NbRh intermetallic [#11]
functional: GGA-PBEsol
E_form: -0.42 eV/atom

LaY2In [I-4m2]
functional: rMS-RPBEl
remark: doubtful: it includes the strain energy of another functional's geometry
E_form: -0.28 eV/atom

iron telluride Fe₂Te [#164]
functional: OFR2
remark: doubtful: it includes the strain energy of another functional's geometry
E_form: 0.01 eV/atom

BaMg₂PtAu intermetallic [#107]
functional: HSE
remark: doubtful: it includes the strain energy of another functional's geometry
E_form: -0.71 eV/atom

MnFe₅Ni intermetallic [#160]
functional: r²SCAN+rVV10
remark: doubtful: it includes the strain energy of another functional's geometry
E_form: 0.10 eV/atom

sodium lithium rhenium iodide NaLiReI₆ [#149]
functional: LDA
remark: not the ground state; doubtful: it includes the strain energy of another functional's geometry
E_form: -0.80 eV/atom

VZn3Pt5 [Imm2]
functional: MACE-MPA-0 (machine-learned potential)
E_form: -0.43 eV/atom

titanium niobium silicide TiNbSi [#189]
functional: r²SCAN+D3(BJ)
E_form: -0.76 eV/atom

HfZrSn [P4/nmm]
functional: N12
E_form: -0.52 eV/atom

ordered AgCNTe₀.₂₅S₀.₇₅ [#6]
functional: PET-MAD-S 1.6 (machine-learned potential)
E_form: 0.22 eV/atom

indium manganese titanium sulfide In₂MnTi₂S₆ [#12]
functional: GGA-PBEsol
E_form: -0.92 eV/atom

K2PbSeTe [P21/m]
functional: r²SCAN+rVV10+SOC
remark: doubtful: it includes the strain energy of another functional's geometry
E_form: -0.95 eV/atom

barium iridium oxide BaIrO₃ [#186]
functional: MACE-MPA-0 (machine-learned potential)
E_form: -1.75 eV/atom

tantalum vanadium oxide TaVO₅ [#62]
functional: HSE
remark: doubtful: it includes the strain energy of another functional's geometry
E_form: -2.76 eV/atom

Cd4SnS3Te2 [R3m]
functional: GGA-PBEsol
E_form: -0.40 eV/atom

Rb₂TeSe₂ [#36]
functional: r²SCAN
E_form: -0.99 eV/atom

Co₂PtNi₂Al₅ intermetallic [#123]
functional: HSE
remark: doubtful: it includes the strain energy of another functional's geometry
E_form: -0.67 eV/atom

cesium silver lead fluoride CsAgPbF₆ [#149]
functional: HSE
E_form: -2.07 eV/atom

Hf₂ZrC₂N [#8]
functional: r²SCAN
E_form: -1.49 eV/atom

ordered MoSe₀.₅Te₁.₅ [#10]
functional: r²SCAN+rVV10
E_form: -0.41 eV/atom

ordered Sn₀.₂₅Ge₀.₇₅SSe [#16]
functional: PET-MAD-S 1.6+D3(BJ) (machine-learned potential)
remark: doubtful: it relaxed to a cell whose proportions differ from the given one's by over 8%
E_form: -0.34 eV/atom

La₂CuSn₆ intermetallic [#38]
functional: LDA
remark: doubtful: it includes the strain energy of another functional's geometry
E_form: -0.53 eV/atom

Fr4RbBr5 [Immm]
functional: PET-MAD-S 1.6 (machine-learned potential)
remark: doubtful: it relaxed to a cell whose proportions differ from the given one's by over 8%
E_form: -1.97 eV/atom

KYSiS₄ [#4]
functional: HSE
E_form: -1.58 eV/atom